Crystal; Functional; Remark; E_seg relative to the same defect in bulk RhAl (negative = bound) [eV]
diffusion of V_Rh along the Σ3 (111) symmetric tilt grain boundary with a [1-10] tilt axis in CsCl-type RhAl; GGA-PBEsol; not checked against measurements; -0.11